When cubic Sc-Ir-Cu compound Sc₂IrCu (space group Fm3̄m) (+1.6% (110) biaxial strain) is calculated with PBEsol, the DOS near E_F (about ±0.2 eV) is 0.597 states/eV per atom, the mean Fermi velocity ⟨v_F⟩ is 4.779 10⁵ m/s, the strain energy is 5.213 meV/atom and the mean in-plane stress (negative in compression) is 3.176 GPa.